{"formula": "c-Si", "case": "hydrogen–carbon defect pair (H(i)–C(i)), charge 0, C1 symmetry, local vibrational mode: the 3rd highest of 7, a bend or wag of H across its bond to C", "xc": "HSE06 at r²SCAN's lattice", "harmonic wavenumber (64-site cell, one k-point) [cm-1]": 950}
{"formula": "gaseous HOCl⁻", "case": "doublet, in loosely held pieces, anion of: hypochlorous acid", "xc": "ωB97X-D3(BJ)", "harmonic wavenumber (mode 1 of 4 in ascending order) [cm-1]": 225, "harmonic wavenumber (mode 2 of 4 in ascending order) [cm-1]": 583, "harmonic wavenumber (mode 3 of 4 in ascending order) [cm-1]": 588, "harmonic wavenumber (mode 4 of 4 in ascending order) [cm-1]": 3118}
{"formula": "hydroxylated α-Al2O3(0001) surface with 15.3 bridging OH groups per nm²", "case": "band of the bend of OH bonded to two Al (the lower in wavenumber of 2 such; 2 modes per cell) at the reacting site before the step O-H* + Hf(OMe)4 → O-Hf(OMe)3* + MeOH, 1.4 nm² surface cell", "xc": "r²SCAN+rVV10", "remark": "such values missed their lab check in r2SCAN+rVV10; less sure, as it couples to atoms that were held", "harmonic wavenumber (intensity-weighted mean) [cm-1]": 791, "harmonic wavenumber with D in place of H [cm-1]": 623}
{"formula": "β-Si3N4", "sg": "P63/m, no. 176", "case": "vacancy–carbon defect pair (VSi–CSi), charge -4, C1 symmetry, local vibrational mode: the 2nd highest of 2 found about its light atoms, in a phonon gap", "xc": "RPBE at r²SCAN's lattice", "remark": "its lab check passed, but had no case like this; the structure may be metastable in r2SCAN; further local modes may be missing; may lie within the host's longitudinal optical band", "harmonic wavenumber [cm-1]": 761}
{"formula": "gaseous BOF⁻", "case": "doublet, anion of: fluorooxoboron", "xc": "ωB97X-D3(BJ)", "remark": "the ion is at best metastable", "harmonic wavenumber (mode 1 of 3 in ascending order) [cm-1]": 480, "harmonic wavenumber (mode 2 of 3 in ascending order) [cm-1]": 838, "harmonic wavenumber (mode 3 of 3 in ascending order) [cm-1]": 1661}
{"formula": "low quartz (SiO2)", "case": "carbon–aluminum defect pair (CSi–AlSi), charge -1, C1 symmetry, local vibrational mode: the highest of 5, mainly a stretch of O-C", "xc": "DFT-r2SCAN", "remark": "its lab check passed, but had no case like this; may lie within the host's longitudinal optical band", "harmonic wavenumber [cm-1]": 1268, "harmonic wavenumber (¹³C in place of ¹²C at the defect's C) [cm-1]": 1250, "harmonic wavenumber (¹⁸O in place of ¹⁶O at an O 1.32 Å from the defect's C) [cm-1]": 1249}
{"formula": "m-HfO2", "case": "hydrogen–carbon defect pair (H(i)–C(O)), charge -1, at a 4-fold site of O, C1 symmetry, local vibrational mode: the 2nd highest of 2, a bend or wag of H across its bond to C", "xc": "RPBE at r²SCAN's lattice", "harmonic wavenumber [cm-1]": 1068}
{"formula": "gaseous AuCl(CO)⁻", "case": "doublet, anion of: carbonylchlorogold", "xc": "ωB97X-D3(BJ)", "harmonic wavenumber (mode 1 of 6 in ascending order) [cm-1]": 80, "harmonic wavenumber (mode 2 of 6 in ascending order) [cm-1]": 103, "harmonic wavenumber (mode 3 of 6 in ascending order) [cm-1]": 293, "harmonic wavenumber (mode 4 of 6 in ascending order) [cm-1]": 307, "harmonic wavenumber (mode 5 of 6 in ascending order) [cm-1]": 475, "harmonic wavenumber (mode 6 of 6 in ascending order) [cm-1]": 1845}
{"formula": "clean Si0.75Ge0.25(001)-2×1", "case": "band of the bend of SiH bonded to Ge and two Si (2 modes per cell) at the reacting site after the step SiH4(g) → SiH3* + H* (at the two atoms of one dimer (bare Si and bare Si)), 2.4 nm² surface cell", "xc": "r²SCAN+rVV10", "remark": "the product may have lower forms", "harmonic wavenumber (intensity-weighted mean) [cm-1]": 616, "harmonic wavenumber with D in place of H [cm-1]": 468}
{"formula": "HfSiO4", "sg": "I41/amd", "case": "B on Si's site next to F on O's site, charge 0, Cs symmetry, local vibrational mode: the highest of 3", "xc": "PBEsol at r²SCAN's lattice", "remark": "its lab check passed, but had no case like this", "harmonic wavenumber [cm-1]": 1200}
{"formula": "zinc-blende Si0.5Ge0.5", "case": "hydrogen–boron defect pair (H(i)–B(Ge)), an ordered alloy, charge 0, C3v symmetry, local vibrational mode: the 2nd highest of 6, 2-fold degenerate", "xc": "PBEsol at r²SCAN's lattice", "harmonic wavenumber (64-site cell, one k-point) [cm-1]": 652}
{"formula": "4H-SiC", "case": "silicon on the carbon site (SiC), 4H polytype, charge +1, nearly C3v symmetry, local vibrational mode: the only one, in a phonon gap", "xc": "DFT-r2SCAN", "remark": "its lab check passed, but had no case like this; may depend on the cell's size and k-points", "harmonic wavenumber [cm-1]": 670, "harmonic wavenumber (³⁰Si in place of ²⁸Si at the defect's Si) [cm-1]": 660}
{"formula": "rutile SnO2", "case": "oxygen self-interstitial (O(i)), charge 0, C2 symmetry, local vibrational mode: the only one, mainly a stretch of O-O", "xc": "PBEsol at r²SCAN's lattice", "remark": "its lab check passed, but had no case like this", "harmonic wavenumber [cm-1]": 887}
{"formula": "gaseous WCl(OH)⁻", "case": "quartet, anion of: chloro(hydroxo)tungsten", "xc": "ωB97X-D3(BJ)", "harmonic wavenumber (mode 1 of 6 in ascending order) [cm-1]": 43, "harmonic wavenumber (mode 2 of 6 in ascending order) [cm-1]": 119, "harmonic wavenumber (mode 3 of 6 in ascending order) [cm-1]": 311, "harmonic wavenumber (mode 4 of 6 in ascending order) [cm-1]": 611, "harmonic wavenumber (mode 5 of 6 in ascending order) [cm-1]": 653, "harmonic wavenumber (mode 6 of 6 in ascending order) [cm-1]": 3806}
{"formula": "bixbyite In2O3", "sg": "Ia-3, no. 206", "case": "hydrogen interstitial (H(i)), charge +1, C1 symmetry, local vibrational mode: the 3rd highest of 4, a bend or wag of H across its bond to O", "xc": "PBEsol at r²SCAN's lattice", "harmonic wavenumber [cm-1]": 896}
{"formula": "wurtzite AlN", "sg": "P63mc, no. 186", "case": "hydrogen–boron defect pair (H(i)–B(Al)), charge -1, Cs symmetry, local vibrational mode: the 4th highest of 5, in a phonon gap", "xc": "DFT-r2SCAN", "remark": "its lab check passed, but had no case like this", "harmonic wavenumber [cm-1]": 596, "harmonic wavenumber (¹⁰B in place of ¹¹B at the defect's B) [cm-1]": 602, "harmonic wavenumber (¹⁵N in place of ¹⁴N at an N 1.64 Å from the defect's B) [cm-1]": 594}
{"formula": "NH2/NH3-terminated GaN(0001) (3:1 ratio, all surface Ga atoms capped)", "case": "band of the wag of NH2 bonded to Ga (mixed with the torsion of NH3 bonded to Ga; torsion of NH2 bonded to Ga; the 3rd highest in wavenumber of 3 such; 2 modes per cell), 1.0 nm² surface cell", "xc": "DFT-PBEsol", "remark": "the slab has an unscreened polarization field", "harmonic wavenumber (intensity-weighted mean) [cm-1]": 607}
{"formula": "diamond (C)", "case": "boron–aluminum defect pair (BC–AlC), charge 0, C3v symmetry, local vibrational mode: the only one, 2-fold degenerate", "xc": "RPBE at r²SCAN's lattice", "harmonic wavenumber [cm-1]": 1369}
{"formula": "Ge(100)-(2×1), with one OH and one H on each dimer, and every OH on the same side of the row", "case": "band of the skeletal bend at N bonded to two C and Hf (mixed with the skeletal bend at Hf bonded to three N and O; rock of CH3 bonded to C; 2 modes per cell) at the reacting site after the step O-H* + Hf(NEtMe)4 → O-Hf(NEtMe)3* + HNEtMe, 1.3 nm² cell", "xc": "rev-vdW-DF2", "remark": "the product may have lower forms", "harmonic wavenumber (intensity-weighted mean) [cm-1]": 432}
{"formula": "Ga1 In1 O4 Zn1", "sg": "P2/m, no. 10", "case": "hydrogen–vacancy defect pair (H(i)–V(Ga)), Ga and Zn ordered in rows, charge -2, Cs symmetry, local vibrational mode: the highest of 3, mainly a stretch of O-H", "xc": "PBEsol at r²SCAN's lattice", "harmonic wavenumber [cm-1]": 3190}
{"formula": "monoclinic ZrO2", "case": "hydrogen–aluminum defect pair (H(i)–Al(Zr)), charge -2, C1 symmetry, local vibrational mode: the 2nd highest of 3", "xc": "RPBE at r²SCAN's lattice", "harmonic wavenumber (72-site cell, one k-point) [cm-1]": 1307}
{"formula": "gaseous NiO(OH)⁻", "case": "triplet, anion of: hydroxooxonickel", "xc": "ωB97X-D3(BJ)", "harmonic wavenumber (mode 1 of 6 in ascending order) [cm-1]": 166, "harmonic wavenumber (mode 2 of 6 in ascending order) [cm-1]": 174, "harmonic wavenumber (mode 3 of 6 in ascending order) [cm-1]": 564, "harmonic wavenumber (mode 4 of 6 in ascending order) [cm-1]": 574, "harmonic wavenumber (mode 5 of 6 in ascending order) [cm-1]": 898, "harmonic wavenumber (mode 6 of 6 in ascending order) [cm-1]": 3906}
{"formula": "sinoite (Si2N2O)", "case": "hydrogen–phosphorus defect pair (H(i)–P(Si)), charge -2, C1 symmetry, local vibrational mode: the highest of 2, mainly a stretch of N-H", "xc": "DFT-r2SCAN", "remark": "may depend on the cell's size and k-points; rough, as the stretch pulls hard on its neighbours", "harmonic wavenumber [cm-1]": 2557, "harmonic wavenumber (D in place of the defect's H) [cm-1]": 1892, "harmonic wavenumber (¹⁵N in place of ¹⁴N at an N 1.07 Å from the defect's H) [cm-1]": 2550}
{"formula": "ordered Hf0.5Zr0.5O2", "sg": "Pc, no. 7", "case": "hydrogen–carbon defect pair (H(i)–C(O)), polar orthorhombic phase, Hf and Zr in alternate (001) planes, charge +3, at a 3-fold site of O, C1 symmetry, local vibrational mode: the highest of 5, mainly a stretch of C-H", "xc": "DFT-r2SCAN", "remark": "the structure may be metastable in r2SCAN", "harmonic wavenumber [cm-1]": 3009, "harmonic wavenumber (D in place of the defect's H) [cm-1]": 2200, "harmonic wavenumber (¹³C in place of ¹²C at the defect's C) [cm-1]": 3001}
{"formula": "gaseous GaHI⁻", "case": "singlet, anion of: hydridoiodogallium", "xc": "ωB97X-D3(BJ)", "harmonic wavenumber (mode 1 of 3 in ascending order) [cm-1]": 154, "harmonic wavenumber (mode 2 of 3 in ascending order) [cm-1]": 553, "harmonic wavenumber (mode 3 of 3 in ascending order) [cm-1]": 1419}
{"formula": "pristine Cu(111)", "case": "band of the C-H stretch of CH bonded to two C and Cu (one mode per cell) at the reacting site after the step aniline → NHPh* + H* (aniline dissociates at a bond to H), 0.9 nm² surface cell", "xc": "DFT-PBEsol", "remark": "such values missed their lab check in r2SCAN+rVV10; the product may have lower forms", "harmonic wavenumber [cm-1]": 2994}
{"formula": "gaseous LuF2⁻", "case": "singlet, anion of: lutetium difluoride", "xc": "ωB97X-D3(BJ)", "harmonic wavenumber (mode 1 of 3 in ascending order) [cm-1]": 102, "harmonic wavenumber (mode 2 of 3 in ascending order) [cm-1]": 499, "harmonic wavenumber (mode 3 of 3 in ascending order) [cm-1]": 518}
{"formula": "β-Ga2O3", "case": "carbon interstitial (C(i)), charge +4, Cs symmetry, local vibrational mode: the 3rd highest of 4 found about its light atoms, mostly of atoms other than the defect's C", "xc": "HSE06 at r²SCAN's lattice", "remark": "its lab check passed, but had no case like this; further local modes may be missing", "harmonic wavenumber [cm-1]": 1086}